[RPBE on r2SCAN geometries] vanadium nitride (space group #187), vacancy-mediated aluminum diffusion, on the V sublattice, in a pair with one V vacancy (remark: not checked against measurements; a structure wasn't relaxed in its final electronic state): binding energy of the solute–vacancy pair (positive values mean binding) = 0.51 eV
[r2SCAN meta-GGA] wurtzite AlN (space group P63mc), interstitial Fe, charge +1, 3 unpaired electrons: distance between Fe and its 3 nearest N neighbours = 2.05 angstrom, Fe–N stretching force constant for the 3 nearest N neighbors = 7.7 eV/Å², distance between Fe and its 3 nearest Al neighbours = 2.24 angstrom, Fe–Al stretching force constant for the 3 nearest Al neighbors = 9.7 eV/Å², Fe–N distance (4th to 6th nearest N atoms) = 2.40 angstrom, radial spring constant between iron and the 4th to 6th closest nitrogen atoms = 0.8 eV/Å²
[r2SCAN on r2SCAN+rVV10 geometries] hydroxylated (0001) surface of wurtzite ZnO with 5.6 bridging OH groups per nm², surface Zn atom (bonded to 4 O; 1.3 Å below the adsorbate-free surface's top heavy atom; one of 2 alike) beside the adsorbed product of the step O-ZnEt* + O3 → O-Zn(OOOEt)* (earlier: ZnEt2 binds at O-H and loses Et as C2H6), θ = 0.92 nm⁻² (remark: the slab has an unscreened polarization field; the product may have lower forms): ground-state QTAIM charge of Zn = 1.27 e, final-state Bader charge of Zn, including the core-hole charge = 1.81 e, initial-state Zn 2p3/2 CLS range over like atoms (max − min) = 0.18 eV
[DD-r2SCAN] monoclinic hafnia, hydrogen-nitrogen pair (H_{i}–N_{O}), on O bonded to 3 Hf at 2.08 Å on average, magnetization 0 μB per cell at charge +2 and 1 μB per cell at charge +1 (remark: one charge is never the lowest (negative U)): ΔQ (+2/+1) = 4.68 amu^½ Å, largest atomic displacement between the +2 and +1 charge states = 0.60 angstrom